With PBEsol, we obtain for Rb2Li2SeS (P21/m) (4 + 4 superlattice) an electron effective mass m* of 0.28 m0.

Calculations on calcite-type ZnCO3 with PW91 yield an electron effective mass m* of 0.75 m0.

With GLLB-SC, we obtain for ferroelectric TaLiO3 (R3c, No. 161) (remark: doubtful) an electron effective mass m* of 1.24 m0.

Calculations on monoclinic Ta2ScLaO8 (Cm, No. 8) with PBEsol (remark: doubtful) yield an electron effective mass m* of 1.53 m0.